Calculated properties

clean Cu(111), tricarbonyl(trimethylenemethane)ruthenium adsorbed on a full inhibitor layer of isopropanol (bound by iPrOH → C3H7O* + ½ H2; 3.4 per nm²), less one molecule per cell,, 1.48 nm² supercell by r2SCAN+rVV10 (remark: it binds more strongly between the inhibitors; the inhibitors move aside, over an unknown barrier) => d_min(C_molecule–Cu_surface) 1.96 Å, z(Ru, precursor) − z(top heavy atom, undisturbed layer) -0.7 Å, total Bader charge of the adsorbed molecule -0.75 e